{"compound": "Fm-3m GeTe(100) on P42/mnm TiO2(100)", "method": "r2SCAN+rVV10", "work of separation per unit area [J m⁻²]": 0.29, "shortest nearest-neighbor distance across the interface [Å]": 2.00, "interface dipole Δ [eV]": -0.86}
{"compound": "monoclinic MoO2(010) on SrTiO3(100)", "method": "r2SCAN+rVV10", "shortest nearest-neighbor distance across the interface [Å]": 1.87, "interface dipole Δ [eV]": 2.05}
{"compound": "Sc5Sn3/CdS(000-1) metal-semiconductor junction", "method": "r²SCAN", "interfacial energy γ [J m⁻²]": -1.08}
{"compound": "Ru(0001) on CoSi2(111) (fluorite structure)", "method": "r2SCAN+rVV10", "film–substrate separation [Å]": 1.89}
{"compound": "Fm-3m Ir(110) on Pnma YCuS2(001)", "method": "r2SCAN+rVV10 with HSE06 band edges", "remark": "this method failed a lab check: a barrier's change between two metals on one substrate", "Ec − EF at the interface [eV]": 1.47, "EF − Ev at the interface [eV]": 1.18}
{"compound": "CaMoO4(001)–Sn(100) interface", "method": "r2SCAN+rVV10", "remark": "this method failed a lab check: a work of adhesion's change between two substrates", "interface separation energy [J m⁻²]": 0.33, "work of adhesion (capped at twice the metal surface energy) [J m⁻²]": 0.33, "contact angle θ [deg]": 116}
{"compound": "crystalline Ni in contact with amorphous HfSiO4, interfacial oxygen 7 nm⁻²", "method": "r²SCAN", "remark": "a learned potential made the glass; this method failed its lab check", "effective work function [eV]": 6.490}
{"compound": "Yb3Ge5/CdZnTe2(001) metal-semiconductor junction", "method": "r2SCAN with HSE06 band edges", "remark": "this method failed a lab check: a barrier's change between two contacts on one III–V crystal; this method failed a lab check: a barrier's change between two nitrides or other such compounds on Si or Ge", "Ec − EF at the interface [eV]": 0.39, "EF − Ev at the interface [eV]": 1.08}
{"compound": "AlSb(100) on top of cubic CdSe(100), lattice match 3", "method": "r2SCAN+rVV10", "ΔEv (AlSb relative to CdSe) [eV]": 0.81}
{"compound": "ZrNBr on WSi2N4", "method": "r2SCAN+rVV10", "interfacial binding energy (Eb) [meV Å⁻²]": 17.44, "interfacial distance [Å]": 3.371, "interface dipole Δ [eV]": 0.03}
{"compound": "WSi2(101) on Ba2TiO4(010)", "method": "r2SCAN+rVV10", "remark": "this method failed a lab check: work of separation", "work of separation per unit area [J m⁻²]": 0.95}
{"compound": "Cu2O(111) on 6H SiC(0001)B", "method": "r2SCAN+rVV10", "work of separation per unit area [J m⁻²]": 4.41, "shortest nearest-neighbor distance across the interface [Å]": 1.87, "interface dipole Δ [eV]": -1.57}
{"compound": "Cs2Se3(010) on top of Pb2OClF(010)", "method": "r2SCAN+rVV10 with HSE06 band edges", "ΔEv (Cs2Se3 relative to Pb2OClF) [eV]": 2.42, "ΔEc (Cs2Se3 relative to Pb2OClF) [eV]": 0.72}
{"compound": "I4/mmm Gd2BiO2(103) on Cmcm VB(010)", "method": "r2SCAN+rVV10", "work of separation per unit area [J m⁻²]": 2.41, "shortest nearest-neighbor distance across the interface [Å]": 1.88, "contact potential difference (CPD) [eV]": -0.47}
{"compound": "polar orthorhombic hafnia-type HfO2(110)–Ba(110) interface", "method": "r2SCAN+rVV10", "remark": "this method failed its lab check", "interface separation energy [J m⁻²]": 1.32, "work of adhesion (capped at twice the metal surface energy) [J m⁻²]": 0.80, "contact angle θ [deg]": 0}
{"compound": "TiIr3(100) on TiPtSn(100)", "method": "r2SCAN+rVV10", "shortest nearest-neighbor distance across the interface [Å]": 2.61, "interface dipole Δ [eV]": 0.58}
{"compound": "I4/mmm Pt2Si(101) on P21/m ZrSe3(001)", "method": "r2SCAN+rVV10", "remark": "this method failed a lab check: work of separation", "work of separation per unit area [J m⁻²]": 0.94}
{"compound": "ErSb(100) on SrSn(001)", "method": "r2SCAN+rVV10", "work of separation per unit area [J m⁻²]": 0.82, "shortest nearest-neighbor distance across the interface [Å]": 2.94, "contact potential difference (CPD) [eV]": 0.68}
{"compound": "Al-terminated LiAlO2(101)–NiAl(110) interface", "method": "r2SCAN+rVV10", "film–substrate separation [Å]": 1.67}
{"compound": "Rb2S3(100) on top of Cu2O(110)", "method": "r2SCAN+rVV10 with HSE06 band edges", "ΔEv (Rb2S3 relative to Cu2O) [eV]": -0.14, "ΔEc (Rb2S3 relative to Cu2O) [eV]": 0.31}
{"compound": "ZrZn2/6H-SiC(000-1) metal-semiconductor junction", "method": "r2SCAN with HSE06 band edges", "remark": "this method failed its lab check", "Ec − EF at the interface [eV]": 1.15, "EF − Ev at the interface [eV]": 1.76}
{"compound": "RhTe/Ge(100) metal-semiconductor junction", "method": "r²SCAN", "interfacial energy γ [J m⁻²]": 0.30}
{"compound": "MgSiN2(100)–Fe(110) interface", "method": "r2SCAN+rVV10 with HSE06 band edges", "Ec − EF at the interface [eV]": 2.83}
{"compound": "SiC(110) [F-43m] on cubic GaN(110)", "method": "r2SCAN+rVV10", "work of separation per unit interface area [J m⁻²]": 5.52, "distance between the closest film and substrate atoms [Å]": 1.79, "interface dipole Δ [eV]": 0.93}
{"compound": "LaAlO3(11−20)–Na(110) interface", "method": "r2SCAN+rVV10", "remark": "this method failed a lab check: a work of adhesion's change between two substrates", "interface separation energy [J m⁻²]": 0.58, "work of adhesion (capped at twice the metal surface energy) [J m⁻²]": 0.53, "contact angle θ [deg]": 0}
{"compound": "Ti-terminated Ti2SnC(0001)–In(101) interface", "method": "r2SCAN+rVV10", "interface separation energy [J m⁻²]": 3.13, "work of adhesion (capped at twice the metal surface energy) [J m⁻²]": 1.03, "contact angle θ [deg]": 0, "film–substrate separation [Å]": 2.36}
{"compound": "Nb3Sn(100) on PdAs2(100)", "method": "r2SCAN+rVV10", "work of separation per unit area [J m⁻²]": 2.98, "shortest nearest-neighbor distance across the interface [Å]": 2.54, "contact potential difference (CPD) [eV]": -1.48}
{"compound": "tetragonal ZrO2(101) on top of TaBO4(100)", "method": "r2SCAN+rVV10 with HSE06 band edges", "ΔEv (ZrO2 relative to TaBO4) [eV]": -0.41, "ΔEc (ZrO2 relative to TaBO4) [eV]": -0.01}
{"compound": "Mn2Au(001) on AgScO2(01-12)", "method": "r2SCAN+rVV10", "shortest nearest-neighbor distance across the interface [Å]": 1.95, "interface dipole Δ [eV]": 0.58}
{"compound": "Pna21 CdP2(010) on Cmc21 Si2N2O(110)", "method": "r2SCAN+rVV10", "work of separation per unit area [J m⁻²]": 0.75, "shortest nearest-neighbor distance across the interface [Å]": 2.24, "interface dipole Δ [eV]": -2.12}
{"compound": "Te in Ni at 800 K", "method": "r²SCAN", "free energy change per solute atom on segregation from the bulk to grain boundaries [eV]": -0.852, "most negative segregation energy [eV]": -1.069, "volume misfit of the solute atom [Å3]": 9.106}
{"compound": "TiSi2/Si(100) metal-semiconductor junction, with interfacial As", "method": "r2SCAN with HSE06 band edges", "remark": "this method failed its lab check", "Ec − EF at the interface [eV]": 0.33, "EF − Ev at the interface [eV]": 0.79}